Simulation summary

We ran rev-vdW-DF2 on SiH<sub>3</sub>SiHSiH<sub>3</sub> on the Si-terminated tetragonal MoSi<sub>2</sub>(112) surface at an initial Cl coverage of 8.1 atoms/nm² (slab cell with a surface area of 1.24 nm²) (remark: the surface itself rearranges; the layer rearranges into a higher form than its reference, and a lower one may exist; the layer has a lower arrangement that the search missed; may include a further rebuilding of the surface) and found that its d<sub>min</sub>(Si_ads-Si_surf) is 2.38 Å, its longest Si-H bond length in the adsorbate is 1.50 Å and its silicon–silicon bond length in the adsorbate is 2.36 Å.
When gaseous CoO (name: cobalt monoxide) is calculated with G0W0@ωB97X-D3(BJ)//ωB97X-D3(BJ) (remark: not checked against measurements), the IE of occupied level 7, numbered from the top with degenerate levels merged is 12.4 eV, the IE of occupied level 8, numbered from the top with degenerate levels merged is 13.3 eV, the IE of occupied level 9, numbered from the top with degenerate levels merged is 13.6 eV, the IE of occupied level 10, numbered from the top with degenerate levels merged is 13.7 eV, the IE of occupied level 11, numbered from the top with degenerate levels merged is 26.0 eV and the IE of occupied level 12, numbered from the top with degenerate levels merged is 27.7 eV.